Calculated properties

We ran LAK on r2SCAN geometries on an O atom (bonded to 3 In; 1.73 Å from the defect) at an O vacancy holding two H (charge +2; as one H on metal and a hydroxyl; the missing O was bonded to 3 In; nearest metals In at 1.9 Å, In at 2.2 Å, In at 2.7 Å, In at 3.1 Å and In at 3.3 Å) in amorphous In-Zn oxide (In:Zn = 5:1) (remark: such values missed their lab check; a learned potential made the glass) and found that its ¹⁷O C_Q is 3.13 MHz.

When an O atom (bonded to 1 In and 3 Zn; 3.09 Å from the defect) at interstitial H (charge -1; as H on metal; nearest metals Zn at 1.6 Å, Zn at 1.9 Å, Zn at 2.1 Å, Zn at 3.0 Å and Zn at 3.1 Å) in indium zinc oxide (amorphous, 1 In per 5 Zn) is calculated with DFT-r2SCAN (remark: such values missed their lab check; a learned potential made the glass; usually not the lowest form at this charge), the ¹⁷O C_Q is -2.74 MHz and the η_Q is 0.23.

We ran HSE06 on r2SCAN geometries on an O atom (bonded to 1 In and 3 Zn; 2.68 Å from the defect) at an O vacancy with one H 2.5 Å away (charge -1; as H on metal; the missing O was bonded to 1 In and 3 Zn; the metals nearest to the vacant site are In at 1.6 Å, Zn at 1.8 Å, Zn at 1.8 Å, Zn at 2.1 Å and In at 3.4 Å) in indium zinc oxide (amorphous, 1 In per 2 Zn) (remark: such values missed their lab check; a learned potential made the glass; it may ionize in a larger cell; metals trap two of the electrons, and in HSE06 such forms are almost never as stable as charge +1) and found that its ¹⁷O C_Q is -3.44 MHz.

When an O atom (bonded to 1 In and 2 Ga; 3.98 Å from the defect) at interstitial H (charge -1; as H on metal; nearest metals Ga at 1.6 Å, In at 2.1 Å, Ga at 3.0 Å, Ga at 3.1 Å and Ga at 3.4 Å) in indium gallium oxide (amorphous, 2 In per 1 Ga) is calculated with LAK on r2SCAN geometries (remark: such values missed their lab check; a learned potential made the glass; usually not the lowest form at this charge), the ¹⁷O C_Q is 4.49 MHz.

We ran LAK on r2SCAN geometries on an O atom (bonded to 3 In at 2.08 to 2.33 Å) in amorphous oxide with a metal composition of In:Ga:Zn = 4:1:1 (no defects, quench #7) (remark: such values missed their lab check; a learned potential made the glass) and found that its ¹⁷O C_Q is -2.20 MHz.

When an O atom (bonded to 1 In, 1 Ga and 2 Zn; 3.76 Å from the defect) at an O vacancy (charge +2; the missing O was bonded to 1 In and 2 Ga; nearest metals Ga at 2.4 Å, In at 2.5 Å, Ga at 3.4 Å, In at 3.4 Å and Ga at 3.4 Å) in amorphous oxide with a metal composition of In:Ga:Zn = 2:3:1 is calculated with LAK on r2SCAN geometries (remark: such values missed their lab check; a learned potential made the glass; includes a lasting rearrangement of the glass; the sign means little, as η is near 1), the ¹⁷O C_Q is 2.80 MHz.

When an O atom (bonded to 4 In; 3.86 Å from the defect) at interstitial H (charge -1; as a hydroxyl; nearest metals In at 2.6 Å, In at 2.7 Å, In at 2.7 Å, In at 2.9 Å and In at 2.9 Å) in amorphous In2O3 is calculated with HSE06 on r2SCAN geometries (remark: such values missed their lab check; a learned potential made the glass; metals trap two of the electrons, and in HSE06 such forms are almost never as stable as charge +1; includes a lasting rearrangement of the glass), the ¹⁷O C_Q is 1.51 MHz.

When an O atom (bonded to 1 In and 2 Ga; 2.71 Å from the defect) at interstitial H (charge -1; as a hydroxyl; nearest metals Ga at 2.6 Å, Ga at 2.6 Å, Ga at 2.8 Å, Ga at 2.8 Å and In at 3.0 Å) in indium gallium oxide (amorphous, 1 In per 5 Ga) is calculated with LAK on r2SCAN geometries (remark: such values missed their lab check; a learned potential made the glass; the structure isn't a minimum in HSE06; metals trap two of the electrons, and in HSE06 such forms are almost never as stable as charge +1; includes a lasting rearrangement of the glass), the ¹⁷O C_Q is -4.29 MHz.

We ran LAK on r2SCAN geometries on an O atom (bonded to 3 In and 1 Ga; to 2 In and 2 Ga without the defect; 3.57 Å from the defect) at an O vacancy (charge 0; the missing O was bonded to 2 In and 2 Ga; nearest metals Ga at 1.7 Å, In at 2.3 Å, Ga at 2.4 Å, In at 2.5 Å and Ga at 3.5 Å) in indium gallium oxide (amorphous, 3 In per 1 Ga) (remark: such values missed their lab check; a learned potential made the glass; the structure isn't a minimum in HSE06; it may ionize in a larger cell) and found that its ¹⁷O C_Q is -3.02 MHz.

When an O atom (bonded to 3 In; 3.93 Å from the defect) at an O vacancy with one H 2.0 Å away (charge -1; as H on metal; the missing O was bonded to 3 In and 1 Ga; the metals nearest to the vacant site are Ga at 1.8 Å, In at 1.8 Å, In at 2.2 Å, In at 2.4 Å and Ga at 3.8 Å) in amorphous oxide with a metal composition of In:Ga:Zn = 3:2:1 is calculated with LAK on r2SCAN geometries (remark: such values missed their lab check; a learned potential made the glass; it may ionize in a larger cell; metals trap two of the electrons, and in HSE06 such forms are almost never as stable as charge +1), the ¹⁷O C_Q is 4.75 MHz.

We ran LAK on r2SCAN geometries on an O atom (bonded to 1 Ga and 2 Zn; 3.17 Å from the defect) at an O vacancy holding two H (charge +2; as one H on metal and a hydroxyl; the missing O was bonded to 1 Ga and 3 Zn; nearest metals Ga at 1.7 Å, Zn at 2.3 Å, Zn at 2.8 Å, Zn at 3.0 Å and Zn at 3.4 Å) in gallium zinc oxide (amorphous, 1 Ga per 2 Zn) (remark: such values missed their lab check; a learned potential made the glass) and found that its ¹⁷O C_Q is 3.98 MHz.

When an O atom (bonded to 3 Ga; 2.68 Å from the defect) at interstitial H (charge +1; as a hydroxyl; nearest metals Ga at 2.4 Å, Zn at 2.4 Å, Ga at 2.7 Å, Ga at 2.7 Å and Zn at 2.9 Å) in amorphous Ga-Zn oxide (Ga:Zn = 1:1) is calculated with DFT-r2SCAN (remark: such values missed their lab check; a learned potential made the glass; includes a lasting rearrangement of the glass), the ¹⁷O C_Q is 4.06 MHz and the η_Q is 0.66.